[PBEsol (partly with r2SCAN force constants) + T-matrix and Boltzmann transport] 4H-silicon carbide in #186, Mn substitutional on Si, 4H polytype, quasi-cubic (k) Si site, charge -1, 4 unpaired electrons, no free-carrier scattering, 1e20 defects/cm³, averaged over directions (remark: the same calculation in r2SCAN missed its lab check on dopants that give free carriers; leaves out scattering by the defect's spin or reorientation; rough, as its electronic state depends on the k-points; rough, as an atom is too loosely held to be harmonic; sensitive to a small gap between the defect's levels): κ_lat at 300 K with the defects modeled as pure mass disorder = 284 W/(m·K)